Computed values

Crystal  System  Functional  Remark  ¹⁷O Fermi contact term [MHz]  Principal ¹⁷O HFCC (smallest in magnitude) [MHz]  Oxygen-17 principal hyperfine parameter A of intermediate magnitude [MHz]  Largest-magnitude principal value of the ¹⁷O hyperfine tensor [MHz]
low-density a-InGaZnO4 (ρ = 5.53 g/cm³)  O atom (neighbours Ga at 1.81 Å (which has 4 O), Zn at 1.97 Å (4 O), In at 2.15 Å (5 O); 2.81 Å from the defect) at an O vacancy (charge +1; the missing O was bonded to 2 In and 1 Ga; nearest metals Ga at 1.3 Å, In at 1.9 Å, In at 2.7 Å, Ga at 3.3 Å and Zn at 3.6 Å)  HSE06 on r2SCAN geometries  not checked against measurements; a learned potential made the glass; this form is never the stable one in HSE06  -26.8  -16.5  -16.5  -47.4